indium monophosphide (InP)
functional: r²SCANh
calculated minimum direct band gap: 1.601 eV
experimental value: band gap 1.35 eV (cubic (-43m))